Calculated properties

We ran r²SCAN ΔSCF on r²SCAN+rVV10 geometries on a Hf atom (bonded to 4 O, and to 3 O of the surface) of intact adsorbed Hf(OMe)4 on amorphous HfO2 bearing 6.7 OH groups per square nanometer (at a coverage of 0.84/nm²) (remark: its lab check passed, but had no case like this; one small patch, and a learned potential made the glass; its calibration, in a metal, may not carry over; less sure for a transition metal in a compound) and found that its core-level Hf 4f7/2 binding energy (from the vacuum level of the adsorbate-free surface, calibrated to one measured line) is 21.28 eV.